DFT results

Crystal & Space group & System & Functional & Remark & Result \\
\hline
Ti$_4$GaC$_2$S & P$\bar{6}$m2 & Ge$_\text{Ga}$ center, 1 out of 4 & HSE06 & - & density of states within about 0.4 eV of the Fermi level 0.222 states/eV per atom \\
Sc$_4$Pd$_2$CuIn & R$\bar{3}$m & (10$\bar{1}$0)-oriented surface, 6.8 Å slab & HSE06 & doubtful: it includes the strain energy of another functional's geometry & surface energy 1.39 J/m² \\
Pd3SeSTe4 & Cm, #8 & Bi_Te defect (site 1 of 4), 1 in every 12 substituted & r2SCAN & - & lattice constant a 12.46 Å; lattice constant b 3.966 Å; lattice constant c 8.673 Å; mean distance from the doped site to its 3 nearest neighbours 2.766 Å; change in volume per atom 0.840 % \\
BaMg$_2$AgGe & I4mm & Zn$_\text{Ge}$ center, 1 out of 5 & LDA & doubtful: it includes the strain energy of another functional's geometry & substitution energy 1.51 eV \\
InAl$_4$N$_5$ & I$\bar{4}$ & (100)-oriented surface, 7.1 Å slab & r2SCAN & - & ionization potential 5.94 eV \\
Ta$_4$Rh$_5$ & I4/mmm & (100)-oriented surface, 4.2 Å slab & r²SCAN+SOC & - & density of states within about 0.2 eV of the Fermi level 0.726 states/eV per atom \\
Ga$_3$PAs$_2$ & Cmc2$_1$ & - & HSE06 & - & volume 22.1 Å³ per atom \\
KMnSbI$_6$ & P312 & (11$\bar{2}$0)-oriented surface, 15.1 Å slab & r2SCAN & doubtful: the result may have an error that comes from the set-up or the analysis & largest spin moment on one atom 4.627 μB \\
Fe$_7$Pt$_3$Ni$_2$ & P2/m & Mo$_\text{Fe}$ center (site 4 of 5), 1 out of 14 & PBEsol & - & substitution energy -0.04 eV \\
FePt$_2$ & I4$_1$/amd & (001)-oriented surface, 11.5 Å slab & PET-OMat-S (machine-learned potential) & - & surface energy 2.26 J/m² \\
TlCrVI6 & P312 & - & MACE-MPA-0 (machine-learned potential) & - & bulk modulus 14 GPa \\
IrNi$_3$B$_2$ & C2/m & (110)-oriented surface, 10.1 Å slab & r²SCAN+rVV10 & - & work function 5.16 eV \\